At the r2SCAN level, Hf$_{3}$SiC$_{2}$ (space group No. 194) shows a total magnetic moment per atom of 0.00 μB per atom.

At the r2SCAN level, Pr2C2H (space group C2/m) (remark: 4f moments left out) shows a total magnetic moment per atom of 0.00 μB per atom.

At the r2SCAN+rVV10 level, La$_{4}$Te$_{7}$ (space group No. 117) shows a total magnetic moment per atom of 0.00 μB per atom.

According to r2SCAN, eta-TiNi3 (space group P63/mmc) has a total magnetic moment per atom of 0.00 μB per atom.

According to r2SCAN, PbO$_{2}$ (space group No. 62) has a total magnetic moment per atom of 0.00 μB per atom.

At the r2SCAN level, CuSeO$_{4}$ (space group No. 62) shows a total magnetic moment per atom of 0.00 μB per atom.

At the HSE06 level, Sc$_{2}$GeTe$_{4}$ (space group No. 166) shows a total magnetic moment per atom of 0.00 μB per atom.

At the r2SCAN level, Ni$_{5}$GeAs (space group No. 123) shows a total magnetic moment per atom of 0.00 μB per atom.

According to r2SCAN, Sc3HfN4 (space group Pm-3m) has a total magnetic moment per atom of 0.00 μB per atom.

According to r2SCAN, Sr2TmTaO6 (space group Imm2) (remark: 4f moments left out) has a total magnetic moment per atom of 0.00 μB per atom.

At the r2SCAN+rVV10 level, pauflerite (VO(SO$_{4}$)) shows a total magnetic moment per atom of 0.00 μB per atom.

At the r2SCAN+rVV10 level, TlAsO$_{2}$ (space group No. 57) shows a total magnetic moment per atom of 0.00 μB per atom.

At the HSE06 level, BeGeN2 (space group Pna21) shows a total magnetic moment per atom of 0.00 μB per atom.

According to r2SCAN, CoRuF$_{6}$ (space group No. 148) has a total magnetic moment per atom of 0.00 μB per atom.

At the r2SCAN+U level, ilinskite (NaCu$_{5}$O$_{2}$(SeO$_{3}$)$_{2}$Cl$_{3}$) shows a total magnetic moment per atom of 0.00 μB per atom.

At the r2SCAN+U level, NaTaO$_{3}$ (space group No. 12) shows a total magnetic moment per atom of 0.00 μB per atom.